{"formula": "CaCrO3", "sg": "Pnma", "xc": "r²SCAN+U+rVV10", "hole effective mass in the lightest direction [m0]": 3.38, "effective hole mass mh* along the direction of largest mass [m0]": 27.43, "energy separation between the VBM and the opposite-spin valence band edge [eV]": 0.00, "splitting between the top two valence bands at the VBM [eV]": 0.00}
{"formula": "beta-BiFeO3", "sg": "Pnma", "xc": "r²SCAN+U+rVV10", "hole effective mass in the lightest direction [m0]": 1.21, "effective hole mass mh* along the direction of largest mass [m0]": 4.25, "energy separation between the VBM and the opposite-spin valence band edge [eV]": 0.00, "splitting between the top two valence bands at the VBM [eV]": 0.17}
{"formula": "AlHg2AgS4", "sg": "I-42m, No. 121", "xc": "r²SCAN+rVV10", "hole effective mass in the lightest direction [m0]": 1.42, "effective hole mass mh* along the direction of largest mass [m0]": 2.48, "energy separation between the VBM and the opposite-spin valence band edge [eV]": 0.00, "splitting between the top two valence bands at the VBM [eV]": 0.95}
{"formula": "zincblende magnesium selenide", "sg": "F-43m, No. 216", "xc": "r²SCAN+rVV10", "hole effective mass in the lightest direction [m0]": 1.29, "effective hole mass mh* along the direction of largest mass [m0]": 1.29, "energy separation between the VBM and the opposite-spin valence band edge [eV]": 0.00, "splitting between the top two valence bands at the VBM [eV]": 0.00}
{"formula": "hexagonal strontium nickelate", "sg": "P63/mmc, No. 194", "xc": "r²SCAN+U+rVV10", "hole effective mass in the lightest direction [m0]": 1.66, "effective hole mass mh* along the direction of largest mass [m0]": 2.81, "energy separation between the VBM and the opposite-spin valence band edge [eV]": 0.00, "splitting between the top two valence bands at the VBM [eV]": 0.39}
{"formula": "SrTeS3", "sg": "Pna21, No. 33", "xc": "r²SCAN+rVV10", "hole effective mass in the lightest direction [m0]": 0.44, "effective hole mass mh* along the direction of largest mass [m0]": 0.61, "energy separation between the VBM and the opposite-spin valence band edge [eV]": 0.00, "splitting between the top two valence bands at the VBM [eV]": 0.45}
{"formula": "CdCaSe2", "sg": "P-4m2, No. 115", "xc": "r²SCAN+rVV10", "hole effective mass in the lightest direction [m0]": 2.56, "effective hole mass mh* along the direction of largest mass [m0]": 5.47, "energy separation between the VBM and the opposite-spin valence band edge [eV]": 0.00, "splitting between the top two valence bands at the VBM [eV]": 0.00}
{"formula": "CaZnSe2", "sg": "P-4m2", "xc": "r²SCAN+rVV10", "hole effective mass in the lightest direction [m0]": 1.48, "effective hole mass mh* along the direction of largest mass [m0]": 2.85, "energy separation between the VBM and the opposite-spin valence band edge [eV]": 0.00, "splitting between the top two valence bands at the VBM [eV]": 0.00}
{"formula": "BeZn2O3", "sg": "Imm2, No. 44", "xc": "r²SCAN+rVV10", "hole effective mass in the lightest direction [m0]": 0.57, "effective hole mass mh* along the direction of largest mass [m0]": 17.19, "energy separation between the VBM and the opposite-spin valence band edge [eV]": 0.00, "splitting between the top two valence bands at the VBM [eV]": 0.20}
{"formula": "ZnSiF6 (zinc silicofluoride)", "sg": "R-3, No. 148", "xc": "r²SCAN+rVV10", "hole effective mass in the lightest direction [m0]": 4.16, "effective hole mass mh* along the direction of largest mass [m0]": 5.04, "energy separation between the VBM and the opposite-spin valence band edge [eV]": 0.00, "splitting between the top two valence bands at the VBM [eV]": 0.14}
{"formula": "AlLiGeSe4", "sg": "I-4, No. 82", "xc": "r²SCAN+rVV10", "hole effective mass in the lightest direction [m0]": 1.19, "effective hole mass mh* along the direction of largest mass [m0]": 1.51, "energy separation between the VBM and the opposite-spin valence band edge [eV]": 0.00, "splitting between the top two valence bands at the VBM [eV]": 0.31}
{"formula": "InNaGeSe4", "sg": "I-4, No. 82", "xc": "r²SCAN+rVV10", "hole effective mass in the lightest direction [m0]": 1.46, "effective hole mass mh* along the direction of largest mass [m0]": 1.73, "energy separation between the VBM and the opposite-spin valence band edge [eV]": 0.00, "splitting between the top two valence bands at the VBM [eV]": 0.21}